Q: What does PBEsol give for Li<sub>3</sub>TaO<sub>4</sub> (lithium orthotantalate) (C2/m, No. 12) (-3% biaxial strain parallel to (001), zero out-of-plane strain)?
A: The nearest-neighbor distance averaged over all atoms is 1.973 Å, the shortest Ta–X distance (X in the first shell) is 1.938 Å and the maximum first-shell bond length around tantalum is 2.005 Å.

Q: What does r2SCAN give for ordered Cs<sub>0.4</sub>Li<sub>0.6</sub>At (C2/m, No. 12) (+3.6% equibiaxial strain in (100))?
A: The E<sub>strain</sub> is 4.728 meV/atom and the avg. in-plane stress (+ = tension) is 0.475 GPa.

Q: What does PET-OMat-S (machine-learned potential) give for YCoH6 (R-3m)?
A: The second-order elastic constant C<sub>44</sub> is 39.55 GPa, the Poisson's ratio (Voigt–Reuss–Hill average) is 0.243, the longitudinal acoustic velocity (polycrystalline average) is 5.843 km s⁻¹, the S-wave velocity of the polycrystalline material is 3.405 km s⁻¹ and the Debye temperature (elastic) is 577.3 K.

Task: estimate the HSE06 result for Al<sub>3</sub>NP<sub>2</sub> (Imm2, No. 44).
Answer: calculated minimum vertical band gap 1.049 eV

Task: estimate the HSE06 result for MoAl<sub>4</sub> (R-3m, No. 166).
Answer: lowest zone-center optical phonon frequency (negative if imaginary) 82.21 1/cm

Task: estimate the PBEsol result for Rb3ClI2 (Immm).
Answer: ⟨ε<sub>∞</sub>⟩ 2.740 and long-wavelength refractive index n<sub>∞</sub> averaged over polarisation directions 1.655

Task: estimate the PET-OMAD-S (machine-learned potential) result for In<sub>2</sub>Ga<sub>4</sub>SbP<sub>5</sub> (Cm, No. 8).
Answer: Voigt–Reuss–Hill shear modulus 33.12 GPa, Young's modulus (Voigt–Reuss–Hill average) 85.24 GPa, highest Γ-point phonon frequency of the simulation cell 363.5 1/cm, ΔH<sub>mix</sub> relative to InGa<sub>2</sub>P<sub>3</sub> (Cmc21) and InGa<sub>2</sub>Sb<sub>3</sub> (Cmc21) 31.89 meV/atom, Poisson's ratio (Voigt–Reuss–Hill average) 0.287 and empirical-model Hv 5.001 GPa

Q: What does LDA give for Pb<sub>3</sub>CdSnS<sub>5</sub> (R3m, No. 160)?
A: The calculated VBM–CBM gap is 0.28 eV.

Q: What does HSE06+D3(BJ) give for Al4Te4BrClI2 (P1)?
A: The cell volume per atom is 32.8 A^3/atom.

Q: What does PET-OMAD-S (machine-learned potential) give for Li<sub>4</sub>BaN<sub>2</sub> (I4<sub>1</sub>/amd, No. 141)?
A: The second-order elastic constant C<sub>44</sub> is 13.88 GPa, the Poisson's ratio (Voigt–Reuss–Hill average) is 0.305, the longitudinal acoustic velocity (polycrystalline average) is 5.120 km s⁻¹, the S-wave velocity of the polycrystalline material is 2.714 km s⁻¹ and the Debye temperature (elastic) is 369.4 K.

Task: estimate the PBEsol+DMFT result for MoPt<sub>2</sub> (Immm, No. 71) ([010] axis strained uniaxially by -3%).
Answer: largest long-lived d-shell local moment in the paramagnetic state 0.106 μ_B, highest instantaneous on-site magnetic moment of the d electrons 1.787 μ_B and effective mass enhancement 1.080

Q: What does PBEsol give for NaTlBa2Br6 (R3)?
A: The lowest zone-center optical phonon frequency (negative if imaginary) is 33.07 1/cm, the ⟨ε<sub>∞</sub>⟩ is 3.247, the long-wavelength refractive index n<sub>∞</sub> averaged over polarisation directions is 1.802 and the optical birefringence (extraordinary minus ordinary) is -0.024.